formula  symmetry  theory  computed bandgap energy [eV]
C₃₇Si₃₅  #6  HSE06  1.5
CaFe2O4-type magnesium aluminium oxide  -  HSE06  7.2